Simulation summary

formula  symmetry  system  functional  lattice thermal conductivity along c at 300 K by the Boltzmann equation in r2SCAN [W/(m K)]
Mg1 O6 Ta2  R3  temperature: 300  DFT (r2SCAN)  10.77
As1 Cd1 Cs1  P4/nmm  temperature: 300  r²SCAN+rVV10  0.77